the study of a defect (r²SCAN+rVV10, against HSE06's band edges) gives As on Se's site in Cu2ZnSiSe4 (Pnma) a defect's formation energy in mid-gap, under the growth that favours it of 0.39 eV. HSE06 gives Hg4SiSe6 (Cc) a calculated band gap of 0.73 eV. VASP (PBEsol) predicts that GaSb grown at 550 °C (anion share 0.5) with Zn at a doping level of 10^19.52 cm⁻³ has a log10 of the holes per cm³ of 19.58, an acceptor level of 0.0105 eV, a log10 of the compensating charge per cm³ of 13.79, a log10 of the solubility per cm³ of 20.59 and a supersaturation of -0.547 eV. r²SCAN predicts that hexagonal HfIrSn (P-62m, #189) has a volume of 19.0 Å³/atom. HSE06 gives 4H-zinc sulphide a calculated band gap of 3.47 eV. In experiments on it, the band gap is 3.85 eV (4H). r²SCAN gives the (100) tetragonal CaPdSi3 surface (I4mm, #107) a work function of 3.98 eV. r²SCAN predicts that triclinic Cs8Sb2O9 (P-1, #2) has a formation energy of -1.60 eV/atom. RPBE gives the (0001) rhombohedral Pt17Ag8Ge3 surface (R32, #155) an adsorption energy of O by RPBE of 2.50 eV, an adsorption energy of OOH by RPBE of 4.37 eV and an adsorption energy of O less that of OOH by RPBE of -1.88 eV. VASP (PBEsol with hybrid band edges) predicts that WSe2 grown at 1000 °C (anion share 0.6) with Ta at a doping level of 10^20.65 cm⁻³ has a log10 of the holes per cm³ of 20.65, an acceptor level of 0.158 eV and a supersaturation of -0.0653 eV. r²SCAN predicts that tetragonal Ni2RuZnGa2 (P4/mmm, #123) has a density of 9.47 g/cm³, an energy above competing phases of 20 meV/atom, a cohesive energy of 4.13 eV/atom and a states at Fermi level of 0.35 per eV per atom. Our DFT code (PBEsol) predicts that Si: the Si(001) surface with 1 C, 1 Si, 1 Sn and 2 H added, structure 7b2b21 has an energy from the start of -0.48 eV. r²SCAN predicts that the (113) tetragonal ZrIr5Al2 surface (P4/mmm, #123) has a surface energy of 2.67 J/m2. r²SCAN+rVV10 gives the (101) tetragonal LaAlN2 surface (I-42d, #122) a surface energy of 1.41 J/m2. r²SCAN gives tetragonal YBiO2Cl2 (P4mm, #99) a density of 6.24 g/cm³, an energy above competing phases of 15 meV/atom and a cohesive energy of 4.85 eV/atom. r²SCAN hyperfine tensor predicts that the diamond NV⁻ center under an applied strain of (+2, +2, −2)% has a dipolar coupling b of ¹³C at C1 of 28.4 MHz. vdW-DF3-opt2 gives Bi(IO3)2Cl (P-1) a net magnetic moment of 0.00 μB/atom. r²SCAN+rVV10 gives monoclinic ZrSn3S6 (Pm, #6) a net magnetic moment of 0.00 μB/atom. r²SCAN predicts that orthorhombic disodium hexafluorozirconate (Na2ZrF6) (Immm, #71) has a net magnetic moment of 0.00 μB/atom. r²SCAN predicts that GaN: the GaN(10−10) surface with 1 Mg and 1 O added, structure 3e9b0d has an energy from the start of -1.27 eV. r²SCAN predicts that calcite-type InBO3 (R-3c) has a density of 5.49 g/cm³, an energy above competing phases of -90 meV/atom and a cohesive energy of 5.71 eV/atom. HSE06 predicts that trigonal TiGe2N4 (P-3m1, #164) has a calculated band gap of 1.84 eV. r²SCAN predicts that cubic KWO3 (Pm-3m, #221) has a density of 7.45 g/cm³, an energy above competing phases of -18 meV/atom, a cohesive energy of 5.80 eV/atom and a states at Fermi level of 0.20 per eV per atom. r²SCAN gives hexagonal NaLuO2 (P63mc, #186) a density of 7.17 g/cm³, an energy above competing phases of 58 meV/atom and a cohesive energy of 5.78 eV/atom. r²SCAN predicts that orthorhombic LuTi2Ge (Cmcm, #63) has a formation energy of -0.58 eV/atom. LDA predicts that hexagonal Pt2PbSn2 (P63/mmc, #194) has a formation energy of -0.42 eV/atom. r²SCAN-D4 predicts that Rh2(O₂C–C≡C–CO₂)₂(dabco) has a binding of CF4 of 21.8 kJ/mol, a binding of NF3 of 19.3 kJ/mol, a binding of CHF3 of 29.8 kJ/mol and a largest sphere that passes of 5.7 Å. r²SCAN+rVV10 predicts that the (001) face of monoclinic ZIS (ZnIn2S4) (P21/m, #11) has a surface energy of 0.14 J/m2. r²SCAN predicts that the (10-12) surface of Ti2GaN (P63/mmc) has a surface energy of 2.15 J/m2. HSE06 predicts that orthorhombic samarium orthoaluminate (SmAlO3) (Pnma, #62) (remark: 4f levels left out) has a calculated least direct gap of 6.21 eV. r²SCAN gives AcB2P2O2N5 (Pmn21) a density of 5.70 g/cm³ and a cohesive energy of 5.95 eV/atom. r²SCAN gives InP: InP with 1 Si and 2 H added, and 2 In removed, structure fc014e an energy from the start of -1.66 eV. VASP (PBEsol, Makov-Payne) gives threefold-coordinated oxygen vacancy adjacent to Si in polar HfO2 at Δμ(O) = −2 eV a depth of the first electron of 1.32 eV, an optical depth of the first electron of 2.65 eV, a correlation energy U of -0.492 eV and a binding energy of 1.06 eV.